First-principles data

| Crystal | Symmetry | Case | Method | Remark | E_surf [J/m^2] |
|---|---|---|---|---|---|
| PdIr | R-3m | (10-11) face, 9.4 Å film | PET-MAD-S 1.6 (machine-learned potential) | - | 2.16 |
| GaAl4P5 | Imm2 | (100) face, 7.8 Å film | MACE-MPA-0+D3(BJ) (machine-learned potential) | - | 1.06 |
| In2Al3AsSb4 | R3m | (11-20) face, 4.4 Å film | DFT (PBE) | - | 0.34 |
| CuZnAl4 | I422 | (100) face, 12.4 Å film | DFT (PBE) | - | 0.99 |
| MgHg2 | I4/mmm | (001) face, 8.8 Å film | SevenNet-0 (machine-learned potential) | - | 0.26 |
| Cu2NI | C2 | (100) face, 7.0 Å film | PET-OMat-S (machine-learned potential) | - | 0.31 |
| SnSiO4 | Cmmm | (010) face, 9.6 Å film | DFT (LDA) | - | 1.58 |
| Sc5AlN6 | C2/m | (100) surface, 19.9 Å film | DFT (PBEsol) | - | 1.23 |
| Fe2Co | Fmmm | (010) face, 7.9 Å film | MEAM (force field) | - | 2.28 |
| PdNiGeSi | Pmn2_1 | (100) face, 7.0 Å film | MACE-MPA-0 (machine-learned potential) | - | 1.31 |
| GeSiN2O | Cc | (010) face, 8.6 Å film | PBE+D3(BJ) | doubtful: it includes the strain energy of another functional's geometry | 1.95 |
| LaYSi | I4/mmm | (100) face, 4.4 Å film | PET-MAD-S 1.6 (machine-learned potential) | - | 0.88 |
| In2AlSb3 | P3m1 | (11-20) face, 9.1 Å film | DFT (PBEsol) | - | 0.47 |
| HfTa2NbO8 | Imm2 | (010) surface, 10.5 Å film | PET-MAD-S 1.6 (machine-learned potential) | - | 1.17 |
| LiZn3 | P6_3/mmc | (0001) face, 4.4 Å film | DFT (r2SCAN) | doubtful: it includes the strain energy of another functional's geometry | 0.85 |
| Cs3Rb3Cl3IBr2 | Cmm2 | (100) surface, 8.7 Å film | DFT (PBEsol) | - | 0.15 |
| SnCd2Se2Te | P-3m1 | (11-20) face, 8.3 Å film | MACE-MPA-0 (machine-learned potential) | - | 0.16 |
| CoMnN2 | R3m | (11-20) face, 8.9 Å film | SevenNet-l3i5 (machine-learned potential) | - | 1.07 |
| SrCu2O3 | Cmmm | (100) face, 3.9 Å film | DFT (PBEsol) | - | 0.99 |
| CsCl-type FeRh | - | (110) face, 6.4 Å film | optB88-vdW | doubtful: it includes the strain energy of another functional's geometry | 2.22 |
| anatase HfO2 | I41/amd | (100) surface, 6.0 Å film | CHGNet 0.3.0 (machine-learned potential) | - | 0.86 |
| Ga2AlAs3 | P3m1 | (11-20) face, 4.0 Å film | PET-OMat-S (machine-learned potential) | - | 0.49 |
| CrB-type SrSi | - | (001) face, 8.1 Å film | SevenNet-0 (machine-learned potential) | - | 0.51 |
| L12 VPt3 | - | (111) face, 11.3 Å film | PET-OMat-S (machine-learned potential) | - | 1.57 |